First-principles data

(110)-oriented silicon with hydrogen surface termination outside the reaction site, band of the umbrella of GeH3 bonded to Si (one mode per cell) at the reacting site after the step GeH4(g) → GeH3* + H* (at two bonded surface atoms (bare Si and bare Si)), 1.3 nm² cell by PBEsol (remark: not checked against measurements; the product may have lower forms) → per-cell infrared absorption intensity for light polarized normal to the surface 66 km/mol
OH-terminated α-cristobalite SiO2(101) with 4.9 single Si-OH groups per nm², band of the antisymmetric C-H stretch of CH3 bonded to C (2 modes per cell) at the reacting site after the step O-H* + Si(nPr)Cl3 → O-Si(nPr)Cl2* + HCl, 1.6 nm² cell by r2SCAN+rVV10 (remark: not checked against measurements; the product may have lower forms) → per-cell infrared absorption intensity for light polarized normal to the surface 22 km/mol
bare β-Si3N4(0001), band of the symmetric C-H stretch of CH3 bonded to C (3 modes per cell) at the reacting site after the step Hf(NEtMe)4 → Hf(NEtMe)3* + NEtMe*, 1.5 nm² cell by rev-vdW-DF2 (remark: not checked against measurements; the product may have lower forms) → per-cell infrared absorption intensity for light polarized normal to the surface 40 km/mol